{"compound": "Ba2NdSbO6", "space_group": "R-3, no. 148", "system": "neodymium-site magnesium", "method": "r²SCAN with HSE06 band edges", "zero-phonon energy for electron capture at a centre of charge 0 [eV]": 4.76, "E_rel (e⁻ capture at q = 0) [eV]": 1.17, "avg. phonon energy (e⁻ capture at q = 0) [meV]": 49, "lower limit on the Huang–Rhys factor for electron capture by a center of charge 0": 23.8, "classical NMP barrier (e⁻ capture, initial charge state 0) [eV]": 2.77, "emission maximum assuming radiative electron capture by a center of charge 0 [eV]": 3.59}